Calculated properties

Within HSE06, Co on Si's site in 3C-SiC (F-43m) (3C polytype, charge -2, spin 3/2, about Td symmetry, nucleus: C with 4 Si at 1.87 to 1.90 Å, 3.61 Å from the atom with the most spin, mean of 12 alike) is found to have a principal ¹³C hyperfine value (smallest in size) of 0.47 MHz, a principal ¹³C hyperfine value (middle in size) of -0.50 MHz, a principal ¹³C hyperfine value (largest in size) of -0.59 MHz and a core-polarization part of the isotropic ¹³C hyperfine coupling of -0.09 MHz.
The aluminum–beryllium complex (Al_C–Be_C) in C (carbon) (Fd3̄m) (charge +1, spin 1, about C3v symmetry, nucleus: C with 4 C at 1.53 to 1.54 Å, 2.42 Å from the atom with the most spin, mean of 6 alike) was studied in HSE06, where its principal ¹³C hyperfine value (smallest in size) equals 4.72 MHz, its principal ¹³C hyperfine value (middle in size) equals 4.93 MHz, its principal ¹³C hyperfine value (largest in size) equals 12.1 MHz and its core-polarization part of the isotropic ¹³C hyperfine coupling equals -2.48 MHz.